inverse Heusler GaCoFe₂ | r2SCAN | saturation magnetic polarisation J_s: 1.59 T | spin polarization ratio at the Fermi level: -51 %; vs experimental value: GaCoFe2 (L2_1, Fm-3m): saturation moment per atom 1.27 μB
Ir₂RuSr₆O₁₂ (#12) | r2SCAN | saturation magnetic polarisation J_s: 0.16 T | spin polarization ratio at the Fermi level: -67 %
Al₃RuSc₂ (#194) | r2SCAN | saturation magnetic polarisation J_s: 0.049 T | spin polarization ratio at the Fermi level: 20 %
U₂LaK₃S₆ (#12) | r2SCAN+rVV10 | saturation magnetic polarisation J_s: 0.21 T
NpZnCsSe₃ (#63) | r2SCAN+rVV10 | saturation magnetic polarisation J_s: 0.25 T
SnHfY (#129) | r2SCAN | saturation magnetic polarisation J_s: 0.011 T | spin polarization ratio at the Fermi level: -14 %
In₃Ni₁₂Mo (#123) | r2SCAN | saturation magnetic polarisation J_s: 0.066 T | spin polarization ratio at the Fermi level: -52 %
Pt₆Ni₃LaCa₂ (#166) | r2SCAN | saturation magnetic polarisation J_s: 0.089 T | spin polarization ratio at the Fermi level: -14 %
Mn₂CoTe₄ (#227) | r2SCAN | saturation magnetic polarisation J_s: 0.33 T | spin polarization ratio at the Fermi level: 70 %
Ca5Al2Bi (I4/mcm) | r2SCAN | saturation magnetic polarisation J_s: 0.083 T | spin polarization ratio at the Fermi level: 8 %
PuCrAgO₆ (#163) | r2SCAN+U | saturation magnetic polarisation J_s: 0.31 T | spin polarization ratio at the Fermi level: 100 %
MgCuBa₂Sb₂F₁₄ (#2) | r2SCAN | saturation magnetic polarisation J_s: 0.038 T
Co₁₁TiZr (#44) | r2SCAN | saturation magnetic polarisation J_s: 1.31 T | spin polarization ratio at the Fermi level: -40 %
Nb3V3Pt2 (Pmm2) | r2SCAN | saturation magnetic polarisation J_s: 0.055 T | spin polarization ratio at the Fermi level: 16 %
Np₂PON (#156) | r2SCAN | saturation magnetic polarisation J_s: 0.83 T
V₂Eu₂SrO₈ (#166) | r2SCAN | saturation magnetic polarisation J_s: 0.91 T
ScNi5 (Cmmm) | r2SCAN | saturation magnetic polarisation J_s: 0.34 T | spin polarization ratio at the Fermi level: -53 %
CoCuBrCl₃ (#1) | r2SCAN+U+rVV10 | saturation magnetic polarisation J_s: 0.31 T
Fe3TiO6 (P1) | r2SCAN+U | saturation magnetic polarisation J_s: 0.45 T
Eu₂CaAsBr₃ (#123) | r2SCAN+rVV10 | saturation magnetic polarisation J_s: 0.75 T | spin polarization ratio at the Fermi level: 100 %
CeH₂I₃ (#2) | r2SCAN+rVV10 | saturation magnetic polarisation J_s: 0.053 T
Au₃Pd₆Fe (#11) | r2SCAN | saturation magnetic polarisation J_s: 0.36 T | spin polarization ratio at the Fermi level: -47 %
VLuF₆ (#12) | r2SCAN+U | saturation magnetic polarisation J_s: 0.18 T
Li3NiCo2O6 (C2/m) | r2SCAN+U | saturation magnetic polarisation J_s: 0.12 T
AlCrTa₆ (#200) | r2SCAN | saturation magnetic polarisation J_s: 0.11 T | spin polarization ratio at the Fermi level: -36 %
Pa₃Ca₅N₈ (#166) | r2SCAN | saturation magnetic polarisation J_s: 0.026 T | spin polarization ratio at the Fermi level: 52 %
Fe₄Mo (#87) | r2SCAN | saturation magnetic polarisation J_s: 1.69 T | spin polarization ratio at the Fermi level: 11 %
Nb₂P₃O₁₂ (#15) | r2SCAN | saturation magnetic polarisation J_s: 0.047 T | spin polarization ratio at the Fermi level: 100 %
CuNa₂SiS₄ (#82) | r2SCAN | saturation magnetic polarisation J_s: 0.071 T
CrFeCo14 (P4/mmm) | r2SCAN | saturation magnetic polarisation J_s: 1.64 T | spin polarization ratio at the Fermi level: -68 %
C₈H₁₂CuN₂O₈S₂ (#14) | r2SCAN+rVV10 | saturation magnetic polarisation J_s: 0.036 T
Sc6Zn2CN (Fm-3m) | r2SCAN | saturation magnetic polarisation J_s: 0.066 T | spin polarization ratio at the Fermi level: -78 %